First-principles data

Q: What does DFT-r2SCAN give for Na6OsO6 (R-3)?
A: The net magnetization is 0.00 μ_B/atom.

Q: What does DFT-r2SCAN give for V7Mo2 (C2/m)?
A: The net magnetization is 0.07 μ_B/atom.

Task: estimate the DFT-r2SCAN result for ScMnCu4In2 (P4/mmm).
Answer: net magnetization 0.50 μ_B/atom

Task: estimate the r2SCAN+U result for NaWF5 (C2/c).
Answer: net magnetization 0.00 μ_B/atom

Q: What does DFT-r2SCAN give for HfVGa (P4/nmm)?
A: The net magnetization is 0.00 μ_B/atom.

Task: estimate the DFT-r2SCAN result for CsAgTcF6 (P-31c).
Answer: net magnetization 0.00 μ_B/atom

Task: estimate the DFT-r2SCAN result for Y5NpN6 (C2/m).
Answer: net magnetization 0.00 μ_B/atom

Task: estimate the DFT-r2SCAN result for NaCoCrSe3 (P21/m).
Answer: net magnetization 0.01 μ_B/atom

Q: What does DFT-r2SCAN give for Ti6CuZn (P4/mmm)?
A: The net magnetization is 0.00 μ_B/atom.

Task: estimate the r2SCAN+U result for CuMg2Nb2O8 (C2/c).
Answer: net magnetization 0.08 μ_B/atom

Q: What does r2SCAN+U give for NiCO3 (Pnma)?
A: The net magnetization is 0.00 μ_B/atom.

Task: estimate the DFT-r2SCAN result for Y4Al3Si (Imm2).
Answer: net magnetization 0.00 μ_B/atom